{"compound": "Y3Rh7As4", "space_group": "#12", "method": "r²SCAN", "volume per atom [Å³ per atom]": 16.8}
{"compound": "Ba3ScUS6", "space_group": "R-3c", "method": "r²SCAN+rVV10", "total magnetic moment per atom [Bohr magnetons per atom]": 0.27}
{"compound": "CsNiCl3", "space_group": "P63/mmc", "method": "r²SCAN+U+rVV10", "mean Bader charge on cesium atoms [e]": 0.88, "mean Bader charge on nickel atoms [e]": 1.16, "mean Bader charge on chlorine atoms [e]": -0.68}
{"compound": "Ti2TcGa", "space_group": "#123", "method": "r²SCAN", "real part of the dielectric function at 633 nm": 19, "ε″(633 nm)": 25}
{"compound": "Ba7Rh2Ag2", "space_group": "#2", "method": "r²SCAN", "plasma frequency [eV]": 1.65, "Fermi-surface rms average of v_F [×10⁵ m/s]": 2.75, "ρλ [×10⁻¹⁶ Ω m²]": 52.9, "ω_p,min [eV]": 1.39, "largest intraband plasma frequency [eV]": 1.94, "best-axis ρλ [×10⁻¹⁶ Ω m²]": 39.5}
{"compound": "HfIr4Sn6", "space_group": "#121", "system": "Mössbauer hyperfine parameters of 119Sn", "method": "r²SCAN", "average isomer shift relative to CaSnO3 or SnO2 [mm/s]": 1.66}
{"compound": "Ac2ScCrO6", "space_group": "P21/c", "method": "r²SCAN+U", "absolute value of eQV_zz/h at the chromium nucleus [MHz]": 0.902, "highest-frequency Cr NQR line [MHz]": 0.452, "V_zz(Ac) [×10²¹ V/m²]": -17.0, "Ac-site field-gradient asymmetry parameter": 0.31}
{"compound": "TmPtGe", "space_group": "Pnma", "method": "r²SCAN", "volume per atom [Å³ per atom]": 18.7}
{"compound": "lead(II) sulfite (PbSO3)", "space_group": "#62", "method": "r²SCAN", "effective mass of holes in the c direction [m0]": 4.0, "hole effective mass along the a axis [m0]": 4.5, "m_h* (∥ b) [m0]": 6.2}
{"compound": "Rb2NpBr2Cl4", "space_group": "#139", "method": "r²SCAN+U", "absolute value of eQV_zz/h at the bromine nucleus [MHz]": 51.5, "highest-frequency Br NQR line [MHz]": 25.7, "V_zz(Cl) [×10²¹ V/m²]": 2.78, "Cl-site field-gradient asymmetry parameter": 0.13, "absolute value of eQV_zz/h at the chlorine nucleus [MHz]": 5.49, "highest-frequency Cl NQR line [MHz]": 2.75}
{"compound": "Ba4MnSb4", "space_group": "#137", "method": "r²SCAN+rVV10", "Fermi-level density of states g(E_F) in the presence of SOC [per eV per atom]": 0.61}
{"compound": "Cs5Rb2Au5", "space_group": "C2/m", "method": "r²SCAN", "Fermi-level density of states g(E_F) in the presence of SOC [per eV per atom]": 0.64}